Simulation summary

According to r2SCAN+rVV10, a surface C atom (bonded to 3 C, and to N of the adsorbate; 0.1 Å above the adsorbate-free surface's top heavy atom) beside reacted Hf(NMe2)4 (split into C8H23HfN4 (on C) and H (on C)) on clean diamond C(100)(2×1), symmetric-dimer reconstruction (surface coverage 0.99 nm⁻²) (remark: other products may be lower) has a shortest C-C bond distance of 1.52 Å, a longest C–C bond length of 1.63 Å and a r(C_surf–N_ads) of 1.51 Å.